First-principles data

[r²SCAN+rVV10] a free-standing (101) film of 5 cation layers cut from polar orthorhombic (Pca21) Hf0.5Zr0.5O2, polar axis c, Hf and Zr in alternate planes, bare (remark: not checked against measurements; includes the effect of the field from its faces' net charge; it may have no barrier to the lower form; only metastable): excess stress per face along the cell's 5.04 Å edge (positive if tensile) = -2.66 N/m, excess stress per face perpendicular to the cell's 5.04 Å edge (positive if tensile) = 2.40 N/m, magnitude of the shear excess stress per face along the cell's 5.04 Å edge = 0.09 N/m